formula  symmetry  system  theory  lowest q = 0 optical phonon frequency ν_opt (minus sign if imaginary) [1/cm]
C4H5BrN2O  #2  at 2 GPa  PET-OMat-S+D3(BJ) (machine-learned potential)  61.50